Calculated properties

At the r2SCAN level, the (101) surface plane of BeYC5 (No. 38) shows a surface formation energy of 1.42 J m-2. According to HSE06, ditellurium pentoxide (Te2O5) (No. 4) has a formation energy from the elements of -0.87 eV/atom. According to r2SCAN, Fe5MnSi2 (No. 123) has a volume of 11.1 Å³ per atom. At the r2SCAN level, ordered Na0.2Li0.8F (No. 71) shows a mass density of 2.69 g/cm³, an energy relative to competing phases of 38 meV atom⁻¹ and an E_coh per atom of 4.26 eV/atom. According to r2SCAN+U, CrMg3Li6Ge2O12 (No. 6) has a formation energy from the elements of -2.41 eV/atom. According to r2SCAN, Hf4Y2NaC2N5 (No. 166) has a calculated bandgap of 0.57 eV. According to r2SCAN+U, FeV2O6 (P21/c) (remark: the magnetic order is undecided) has a maximum magnetic moment on an individual atom of 3.45 Bohr magnetons, a magnetization of 0.00 T and a min(E_non-FM) − E_FM of 0.0 meV per magnetic atom. According to derived from AMSET without the carriers' screening of phonons (r2SCAN's bands fitted to HSE06's, with spin-orbit coupling), and from the phonons' Boltzmann equation (r2SCAN+rVV10), perovskite barium zirconium sulfide (No. 62) has a peak n-type ZT at 600 K with the lattice thermal conductivity scaled from 300 K of 0.54.